Calculations on Al3Sc (space group #221) (L12 structure, P = 8 GPa held constant, [111] uniaxial tension, other stresses relaxed, stress and strain zeroed at the hydrostatic state) with DFT (PBEsol) yield a true stress at 30% elongation of 25.1 GPa, a true stress at 32.5% elongation of 25.1 GPa, a true stress at 35% elongation of 24.9 GPa, a true stress at 37.5% elongation of 24.6 GPa and a true stress at 40% elongation of 24.2 GPa.
With r2SCAN meta-GGA, we obtain for OZn (space group #186) (wurtzite-type, uniaxial tension along [0001] superimposed on a constant 8 GPa hydrostatic pressure, other stresses relaxed, stress and strain excluding the hydrostatic preload) a true stress at 1% elongation of 1.42 GPa, a true stress at 2.5% elongation of 3.56 GPa, a true stress at 5% elongation of 7.79 GPa, a true stress at 7.5% elongation of 12.8 GPa, a true stress at 10% elongation of 18.3 GPa and a true stress at 12.5% elongation of 24.1 GPa.